Simulation summary

## otherwise bare GaN(10$\bar{1}$0), reaction C2H5* → H* + C2H4(g) (β-hydride elimination; the group's β H atom goes to a surface Ga atom that is two bonds from its site) at two bonded surface atoms (Ga-C2H5 and N-H), surface cell area 1.32 nm²
RPBE//r2SCAN+rVV10 results
remark: not checked against measurements
reaction energy ΔE$_r$ to the isolated products: 1.60 eV
surface reaction energy excluding product desorption: 1.43 eV
desorption energy of the gas-phase product: 0.17 eV

## clean Mo(110), reaction MoCl5 → MoCl4* + Cl* at a full inhibitor layer of methanesulfonic acid (bound by MeSO3H → CH3SO3* + ½ H2; 5.9 per nm²), less one molecule per cell,, 1.54 nm² surface unit cell
r2SCAN+rVV10 results
remark: an unconfirmed saddle; the reference layer relaxed to a lower form
min of the two reacting Mo-Cl distances at the TS: 2.39 Å
longer of the two reacting Mo-Cl distances at the TS: 3.13 Å